Simulation summary

When the reaction [C2H5O]* + Ru(PhEt)(Et-chd) → [C2H5O]Ru(PhEt)* + Et-chd (Ru(PhEt)(Et-chd) = (1-ethyl-1,4-cyclohexadiene)(ethylbenzene)ruthenium) at a full inhibitor layer of ethanol (bound by EtOH → C2H5O* + ½ H2; 5.7 per nm²) on clean Ru(0001) surface (1.57 nm² surface unit cell) is calculated with r2SCAN+rVV10 (remark: not checked against measurements; from a constrained structure, not a true saddle; the products lie above the transition state), the ETS relative to the separated reactants is 1.56 eV.
When the reaction [C7H5O2]* + Ru(tmm)(CO)3 → [C7H5O2]Ru(tmm)(CO)2* + CO (Ru(tmm)(CO)3 = tricarbonyl(trimethylenemethane)ruthenium) at a full inhibitor layer of benzoic acid (bound by PhCOOH + OH* → C7H5O2* + H2O; 0.7 per nm²) on methylated amorphous SiO2 (a model of SiOCH), with 2.8 Si-CH3 and 1.4 OH per nm² (1.45 nm² cell) is calculated with ωB97M-V//r2SCAN+rVV10 (remark: not checked against measurements; an unconfirmed saddle; one patch of a glass that a learned potential made; the slab may have a lower form), the ETS relative to the separated reactants is 1.15 eV and the activation barrier relative to the adsorbed state is 1.81 eV.
We ran r2SCAN+rVV10 on the reaction [C2F3O2]* + Mo(CO)6 → [C2F3O2]Mo(CO)5* + CO at a full inhibitor layer of CF3COOH (bound by CF3COOH + NH2* → C2O2F3* + NH3; 3.4 per nm²), less one molecule per cell, on a-Si3N4 with 4.3 NH2/nm² and 4.3 NH/nm² (1.16 nm² surface unit cell) (remark: not checked against measurements; its edge-sharing tetrahedra may be unusually reactive; one patch of a glass that a learned potential made; the slab has a lower form) and found that its ETS relative to the separated reactants is 0.78 eV, its activation barrier relative to the adsorbed state is 1.47 eV, its ΔE, separated reactants → adsorbed products is 0.31 eV and its net reaction energy with reactants and products at infinite separation is 0.55 eV.
When the reaction SiH2(NEt2)2 → SiH(NEt2)2* + H* (SiH2(NEt2)2 = bis(diethylamino)silane) at a full inhibitor layer of (dimethylamino)trimethylsilane (bound by SiMe3(NMe2) → SiC5H14N* + ½ H2; 2.0 per nm²), less one molecule per cell, on clean W(110) surface (1.48 nm² surface unit cell) is calculated with rev-vdW-DF2//r2SCAN+rVV10 (remark: not checked against measurements), the ETS relative to the separated reactants is -3.17 eV, the activation barrier relative to the adsorbed state is 0.02 eV, the ETS(inhibited) − ETS(uninhibited), each at its best site is 0.24 eV and the ΔE, separated reactants → adsorbed products is -3.39 eV.